Computed values

O-covered Mo(110) (0.50 ML, threefold sites, 2×1), surface Mo atom (bonded to O and 10 Mo, and to 2 C of the adsorbate; 1.1 Å below the adsorbate-free surface's top heavy atom; one of 2 alike) beside intact adsorbed 3-hexyne, adsorbed at an areal density of 0.89/nm² by PBEsol ΔSCF on r²SCAN+rVV10 geometries (remark: its lab check passed, but had no case like this; a bond of the surface opens) → core-level Mo 3d5/2 binding energy (from the Fermi level, calibrated to one measured line) 228.15 eV, core-level Mo 3d5/2 binding-energy shift (relative to the substrate's own line) 0.25 eV